Calculated properties

formula, system, functional, remark, transition level above valence band of Si0.25Ge0.75 (0/-1) [eV]
Ge-site vacancy close to the SiO₂/Si₀.₂₅Ge₀.₇₅(001) interface with relaxed Si₀.₂₅Ge₀.₇₅, "6.1 Å deep in Si₀.₂₅Ge₀.₇₅ from interface 2, site coordinated by 3 Ge and 1 Si", HISS, one site in one model; the same calculation in HSE06 missed its lab check, 0.32